[r2SCAN+U shifted to the HSE06 gap] MgCr₂O₆ in C2/m, monoclinic: energy at which direct absorption first reaches 1 per micrometre = 3.04 eV, computed offset of the absorption onset above the band gap = 0.47 eV, energy at which direct absorption first reaches 10 per micrometre = 3.16 eV, coefficient of direct absorption for 589 nm light = 0.00 per μm, ideal solar cell efficiency for a 0.5 μm thick absorber with direct absorption only = 3.3 %
[r2SCAN shifted to the HSE06 gap] AgNpO₂(SeO₃) in P-1, triclinic: energy at which direct absorption first reaches 1 per micrometre = 3.93 eV, computed offset of the absorption onset above the band gap = 0.10 eV, energy at which direct absorption first reaches 10 per micrometre = 5.50 eV, coefficient of direct absorption for 589 nm light = 0.00 per μm, ideal solar cell efficiency for a 0.5 μm thick absorber with direct absorption only = 0.1 %
[r2SCAN+rVV10 shifted to the HSE06 gap] Rb₃K₃SrI₈ in R-3m, rhombohedral: energy at which direct absorption first reaches 1 per micrometre = 5.08 eV, computed offset of the absorption onset above the band gap = 0.02 eV, energy at which direct absorption first reaches 10 per micrometre = 5.78 eV, coefficient of direct absorption for 589 nm light = 0.00 per μm, ideal solar cell efficiency for a 0.5 μm thick absorber with direct absorption only = 0.0 %
[r2SCAN shifted to the HSE06 gap] lammerite (Cu₃(AsO₄)₂) in P2₁/c, monoclinic: energy at which direct absorption first reaches 1 per micrometre = 3.90 eV, computed offset of the absorption onset above the band gap = 0.03 eV, energy at which direct absorption first reaches 10 per micrometre = 4.01 eV, coefficient of direct absorption for 589 nm light = 0.00 per μm, ideal solar cell efficiency for a 0.5 μm thick absorber with direct absorption only = 0.1 %
[r2SCAN shifted to the HSE06 gap] PbInF₄ in P-1, triclinic: energy at which direct absorption first reaches 1 per micrometre = 3.77 eV, computed offset of the absorption onset above the band gap = 0.06 eV, energy at which direct absorption first reaches 10 per micrometre = 4.07 eV, coefficient of direct absorption for 589 nm light = 0.00 per μm, ideal solar cell efficiency for a 0.5 μm thick absorber with direct absorption only = 0.3 %
[r2SCAN shifted to the HSE06 gap] CsCN₃O₆ in P2₁/c, monoclinic: energy at which direct absorption first reaches 1 per micrometre = 3.64 eV, computed offset of the absorption onset above the band gap = 0.02 eV, energy at which direct absorption first reaches 10 per micrometre = 3.64 eV, coefficient of direct absorption for 589 nm light = 0.00 per μm, ideal solar cell efficiency for a 0.5 μm thick absorber with direct absorption only = 0.8 %
[r2SCAN shifted to the HSE06 gap] KEr(SeO₄)₂ in P-3, trigonal (remark: 4f levels left out): energy at which direct absorption first reaches 1 per micrometre = 6.65 eV, computed offset of the absorption onset above the band gap = 0.60 eV, energy at which direct absorption first reaches 10 per micrometre = 7.12 eV, coefficient of direct absorption for 589 nm light = 0.00 per μm, ideal solar cell efficiency for a 0.5 μm thick absorber with direct absorption only = 0.0 %
[r2SCAN+rVV10 shifted to the HSE06 gap] Rb₂SnSeS₂ in C2/m, monoclinic: energy at which direct absorption first reaches 1 per micrometre = 3.19 eV, computed offset of the absorption onset above the band gap = 0.17 eV, energy at which direct absorption first reaches 10 per micrometre = 3.78 eV, coefficient of direct absorption for 589 nm light = 0.00 per μm, ideal solar cell efficiency for a 0.5 μm thick absorber with direct absorption only = 2.7 %
[r2SCAN+rVV10 shifted to the HSE06 gap] ordered NaBr₀.₈Cl₀.₂ in Immm, orthorhombic: energy at which direct absorption first reaches 1 per micrometre = 5.62 eV, computed offset of the absorption onset above the band gap = 0.09 eV, energy at which direct absorption first reaches 10 per micrometre = 6.41 eV, coefficient of direct absorption for 589 nm light = 0.00 per μm, ideal solar cell efficiency for a 0.5 μm thick absorber with direct absorption only = 0.0 %
[r2SCAN shifted to the HSE06 gap] KThP₃O₁₀ in P2₁2₁2₁, orthorhombic: energy at which direct absorption first reaches 1 per micrometre = 7.27 eV, computed offset of the absorption onset above the band gap = 0.04 eV, energy at which direct absorption first reaches 10 per micrometre = 7.37 eV, coefficient of direct absorption for 589 nm light = 0.00 per μm, ideal solar cell efficiency for a 0.5 μm thick absorber with direct absorption only = 0.0 %
[r2SCAN+rVV10 shifted to the HSE06 gap] NaCaBrCl₂ in P2₁/m, monoclinic: energy at which direct absorption first reaches 1 per micrometre = 5.97 eV, computed offset of the absorption onset above the band gap = 0.14 eV, energy at which direct absorption first reaches 10 per micrometre = 6.68 eV, coefficient of direct absorption for 589 nm light = 0.00 per μm, ideal solar cell efficiency for a 0.5 μm thick absorber with direct absorption only = 0.0 %
[r2SCAN+U shifted to the HSE06 gap] BaGdCuFeO₅ in P4mm, tetragonal: energy at which direct absorption first reaches 1 per micrometre = 3.23 eV, computed offset of the absorption onset above the band gap = 0.54 eV, energy at which direct absorption first reaches 10 per micrometre = 3.32 eV, coefficient of direct absorption for 589 nm light = 0.00 per μm, ideal solar cell efficiency for a 0.5 μm thick absorber with direct absorption only = 2.1 %
[r2SCAN+rVV10 shifted to the HSE06 gap] Cs2SrZn2S4 in C2/m: energy at which direct absorption first reaches 1 per micrometre = 3.69 eV, computed offset of the absorption onset above the band gap = 0.21 eV, energy at which direct absorption first reaches 10 per micrometre = 4.55 eV, coefficient of direct absorption for 589 nm light = 0.00 per μm, ideal solar cell efficiency for a 0.5 μm thick absorber with direct absorption only = 0.7 %
[r2SCAN+rVV10 shifted to the HSE06 gap] RuS₃Cl₈ in P-1, triclinic: energy at which direct absorption first reaches 1 per micrometre = 3.19 eV, computed offset of the absorption onset above the band gap = 0.07 eV, energy at which direct absorption first reaches 10 per micrometre = 3.40 eV, coefficient of direct absorption for 589 nm light = 0.00 per μm, ideal solar cell efficiency for a 0.5 μm thick absorber with direct absorption only = 2.8 %
[r2SCAN shifted to the HSE06 gap] Gd₆TeO₁₂ in R-3, rhombohedral: energy at which direct absorption first reaches 1 per micrometre = 4.77 eV, computed offset of the absorption onset above the band gap = 0.31 eV, energy at which direct absorption first reaches 10 per micrometre = 5.97 eV, coefficient of direct absorption for 589 nm light = 0.00 per μm, ideal solar cell efficiency for a 0.5 μm thick absorber with direct absorption only = 0.0 %
[r2SCAN shifted to the HSE06 gap] Na(N2H4)2(BH4) in Cc: energy at which direct absorption first reaches 1 per micrometre = 6.82 eV, computed offset of the absorption onset above the band gap = 0.04 eV, energy at which direct absorption first reaches 10 per micrometre = 7.42 eV, coefficient of direct absorption for 589 nm light = 0.00 per μm, ideal solar cell efficiency for a 0.5 μm thick absorber with direct absorption only = 0.0 %